Simulation summary

Ca$_2$SeTe in R$\bar{3}$m, rhombohedral
functional: DFT (r2SCAN)
mass density: 4.061 g/cm^3
average distance from each atom to its closest neighbor: 3.051 Å
lattice parameter a: 4.355 Å
lattice parameter c: 21.42 Å
⟨d⟩ from the Ca site to its 6 NNs: 3.085 Å

TaNb$_2$RuN$_4$ in P3m1, trigonal
functional: DFT (r2SCAN)
mass density: 10.10 g/cm^3
average distance from each atom to its closest neighbor: 2.171 Å
lattice parameter a: 2.951 Å
lattice parameter c: 11.42 Å
⟨d⟩ from the Ru site to its 6 NNs: 2.319 Å

LaIn2Ge2 in P-3m1
functional: DFT (r2SCAN)
mass density: 6.528 g/cm^3
average distance from each atom to its closest neighbor: 2.860 Å
lattice parameter a: 4.643 Å
lattice parameter c: 7.000 Å
⟨d⟩ from the In site to its 4 NNs: 2.777 Å

ZnHfO3 in R-3
functional: DFT (r2SCAN)
mass density: 8.406 g/cm^3
average distance from each atom to its closest neighbor: 2.032 Å
lattice parameter a: 5.334 Å
lattice parameter c: 14.04 Å
⟨d⟩ from the Zn site to its 6 NNs: 2.162 Å

MoPd$_3$ in I4/mmm, tetragonal
functional: DFT (PBEsol)
mass density: 11.88 g/cm^3
average distance from each atom to its closest neighbor: 2.706 Å
lattice parameter a: 3.827 Å
lattice parameter c: 7.926 Å
⟨d⟩ from the Pd site to its 12 NNs: 2.738 Å

Cd$_4$Hg$_2$S$_4$TeSe in P1, triclinic
functional: hybrid DFT (HSE06)
mass density: 5.931 g/cm^3
average distance from each atom to its closest neighbor: 2.582 Å
lattice parameter a: 7.399 Å
b lattice parameter: 7.400 Å
lattice parameter c: 7.412 Å
mean nearest-neighbour (NN) distance of tellurium for a coordination number of 4: 2.795 Å

K$_3$O$_4$Br in I4/mmm, tetragonal
functional: DFT (r2SCAN)
mass density: 2.423 g/cm^3
average distance from each atom to its closest neighbor: 2.016 Å
lattice parameter a: 4.257 Å
lattice parameter c: 19.75 Å
⟨d⟩ from the Br site to its 6 NNs: 3.106 Å

CsRbCaThSe₄ in P2/m, no. 10
functional: DFT (r2SCAN)
mass density: 4.953 g/cm^3
average distance from each atom to its closest neighbor: 3.086 Å
lattice parameter a: 7.550 Å
b lattice parameter: 4.395 Å
lattice parameter c: 8.517 Å
cell angle beta (conventional cell): 107.0 deg

MgSnO$_3$ in Cmcm, orthorhombic
functional: hybrid DFT (HSE06)
mass density: 5.883 g/cm^3
average distance from each atom to its closest neighbor: 2.053 Å
lattice parameter a: 2.993 Å
b lattice parameter: 9.769 Å
lattice parameter c: 7.376 Å
⟨d⟩ from the Sn site to its 6 NNs: 2.064 Å

TiWGe2Si2 in F222
functional: DFT (r2SCAN)
mass density: 8.206 g/cm^3
average distance from each atom to its closest neighbor: 2.530 Å
lattice parameter a: 4.787 Å
b lattice parameter: 8.557 Å
lattice parameter c: 8.559 Å
⟨d⟩ from the W site to its 10 NNs: 2.723 Å

In5P4As in Imm2
functional: DFT (r2SCAN)
mass density: 4.887 g/cm^3
average distance from each atom to its closest neighbor: 2.564 Å
lattice parameter a: 4.205 Å
b lattice parameter: 21.02 Å
lattice parameter c: 5.941 Å
⟨d⟩ from the In site to its 4 NNs: 2.575 Å

SrBiO$_3$ in R3, rhombohedral
functional: DFT (r2SCAN)
mass density: 7.056 g/cm^3
average distance from each atom to its closest neighbor: 2.203 Å
lattice parameter a: 6.167 Å
lattice parameter c: 14.77 Å
mean nearest-neighbour (NN) distance of strontium for a coordination number of 6: 2.534 Å

Y$_2$ZrAs$_3$ in I4/mmm, tetragonal
functional: DFT (r2SCAN)
mass density: 5.943 g/cm^3
average distance from each atom to its closest neighbor: 2.798 Å
lattice parameter a: 4.026 Å
lattice parameter c: 17.02 Å
⟨d⟩ from the As site to its 6 NNs: 2.844 Å

In$_4$SiGe$_3$O$_{14}$ in P1, triclinic
functional: hybrid DFT (HSE06)
mass density: 5.560 g/cm^3
average distance from each atom to its closest neighbor: 1.779 Å
lattice parameter a: 4.895 Å
b lattice parameter: 5.464 Å
lattice parameter c: 10.45 Å
mean nearest-neighbour (NN) distance of silicon for a coordination number of 4: 1.633 Å

KRbSrCd$_2$S$_4$ in Cm, monoclinic
functional: DFT (r2SCAN)
mass density: 3.675 g/cm^3
average distance from each atom to its closest neighbor: 2.762 Å
lattice parameter a: 16.18 Å
b lattice parameter: 4.244 Å
lattice parameter c: 7.919 Å
cell angle beta (conventional cell): 110.0 deg

HfZrS4 in P-3m1, 2 + 2 superlattice
functional: r2SCAN+D3(BJ)
mass density: 4.909 g/cm^3
average distance from each atom to its closest neighbor: 2.548 Å
lattice parameter a: 3.645 Å
lattice parameter c: 23.40 Å
mean nearest-neighbour (NN) distance of hafnium for a coordination number of 6: 2.540 Å
mean nearest-neighbour (NN) distance of zirconium for a coordination number of 6: 2.557 Å

YCuSi in P$\bar{6}$m2, hexagonal
functional: DFT (PBEsol)
mass density: 5.562 g/cm^3
average distance from each atom to its closest neighbor: 2.570 Å
lattice parameter a: 4.071 Å
lattice parameter c: 3.755 Å
⟨d⟩ from the Cu site to its 3 NNs: 2.350 Å

CsPbSe3 in P-1
functional: DFT (r2SCAN)
mass density: 4.955 g/cm^3
average distance from each atom to its closest neighbor: 2.774 Å
lattice parameter a: 7.324 Å
b lattice parameter: 7.748 Å
lattice parameter c: 8.325 Å
⟨d⟩ from the Pb site to its 5 NNs: 3.040 Å

AgCu$_5$ in P4/mmm, tetragonal, -1.5% uniaxial strain along [110]
functional: DFT (r2SCAN)
mass density: 9.466 g/cm^3
average distance from each atom to its closest neighbor: 2.524 Å
distance from copper to the furthest atom in its first coordination sphere: 2.750 Å

Ti$_3$HfIn$_2$ in P4/mmm, tetragonal
functional: DFT (r2SCAN)
mass density: 7.870 g/cm^3
average distance from each atom to its closest neighbor: 3.000 Å
lattice parameter a: 3.010 Å
lattice parameter c: 12.85 Å
⟨d⟩ from the Hf site to its 8 NNs: 3.013 Å

RbCd5 in P6/mmm
functional: DFT (r2SCAN)
mass density: 6.545 g/cm^3
average distance from each atom to its closest neighbor: 3.109 Å
lattice parameter a: 6.301 Å
lattice parameter c: 4.778 Å
average first-shell bond length around the Cd site: 3.052 Å

SnAs$_4$Se$_7$ in P$\bar{3}$m1, trigonal
functional: r2SCAN+rVV10
mass density: 5.700 g/cm^3
average distance from each atom to its closest neighbor: 2.701 Å
lattice parameter a: 3.837 Å
lattice parameter c: 22.19 Å
⟨d⟩ from the As site to its 6 NNs: 2.724 Å

RbZnBi in P$\bar{6}$m2, hexagonal
functional: DFT (r2SCAN)
mass density: 5.486 g/cm^3
average distance from each atom to its closest neighbor: 3.116 Å
lattice parameter a: 4.684 Å
lattice parameter c: 5.731 Å
⟨d⟩ from the Bi site to its 3 NNs: 2.705 Å

Ti$_3$Al$_5$ in Cmmm, orthorhombic
functional: DFT (r2SCAN)
mass density: 3.647 g/cm^3
average distance from each atom to its closest neighbor: 2.763 Å
lattice parameter a: 7.923 Å
b lattice parameter: 8.221 Å
lattice parameter c: 3.894 Å
⟨d⟩ from the Ti site to its 12 NNs: 2.821 Å

YGaAlN$_3$ in P6$_3$mc, hexagonal
functional: DFT (r2SCAN)
mass density: 4.779 g/cm^3
average distance from each atom to its closest neighbor: 1.964 Å
lattice parameter a: 3.337 Å
lattice parameter c: 16.41 Å
⟨d⟩ from the Y site to its 4 NNs: 2.187 Å

V$_3$C$_4$ in Immm, orthorhombic
functional: DFT (r2SCAN)
mass density: 5.949 g/cm^3
average distance from each atom to its closest neighbor: 1.830 Å
lattice parameter a: 2.593 Å
b lattice parameter: 3.623 Å
lattice parameter c: 11.94 Å
average first-shell bond length around the C site: 1.547 Å

Sc2Pd2LiAu in Amm2
functional: DFT (r2SCAN)
mass density: 8.137 g/cm^3
average distance from each atom to its closest neighbor: 2.728 Å
lattice parameter a: 4.790 Å
b lattice parameter: 4.800 Å
lattice parameter c: 8.994 Å
⟨d⟩ from the Li site to its 10 NNs: 2.878 Å

KNa$_2$As in Fm$\bar{3}$m, cubic
functional: DFT (PBEsol)
mass density: 2.700 g/cm^3
average distance from each atom to its closest neighbor: 3.173 Å
lattice parameter a: 7.329 Å
⟨d⟩ from the As site to its 8 NNs: 3.173 Å

Cs$_2$NaLuI$_6$ in Fm$\bar{3}$m, cubic
functional: hybrid DFT (HSE06)
mass density: 4.420 g/cm^3
average distance from each atom to its closest neighbor: 3.263 Å
lattice parameter a: 12.26 Å
⟨d⟩ from the I site to its 2 NNs: 3.064 Å

LuTaN$_2$O in Fmm2, orthorhombic
functional: hybrid DFT (HSE06)
mass density: 10.90 g/cm^3
average distance from each atom to its closest neighbor: 2.032 Å
lattice parameter a: 7.686 Å
b lattice parameter: 7.939 Å
lattice parameter c: 7.987 Å
⟨d⟩ from the Lu site to its 8 NNs: 2.593 Å

Sn$_2$C in I$\bar{4}$m2, tetragonal
functional: DFT (r2SCAN)
mass density: 6.307 g/cm^3
average distance from each atom to its closest neighbor: 2.362 Å
mean nearest-neighbour (NN) distance of tin for a coordination number of 2: 2.459 Å

Lu2HfO5 in C2/c
functional: hybrid DFT (HSE06)
mass density: 9.252 g/cm^3
average distance from each atom to its closest neighbor: 2.096 Å
lattice parameter a: 11.46 Å
b lattice parameter: 5.453 Å
lattice parameter c: 7.574 Å
cell angle beta (conventional cell): 112.7 deg